Computed values

LaHfSbO<sub>6</sub> [No. 149] | DFT (PBE) | theoretical band gap 3.2 eV
TiSnF<sub>8</sub> [No. 13] | r2SCAN+rVV10 | theoretical band gap 5.0 eV
Lu<sub>4</sub>B<sub>2</sub>O<sub>9</sub> [No. 11] | DD-r2SCANH with spin-orbit coupling | theoretical band gap 7.3 eV
ordered CuGa<sub>0.5</sub>Al<sub>0.5</sub>S<sub>2</sub> [No. 112] | HSE06 hybrid DFT | theoretical band gap 2.2 eV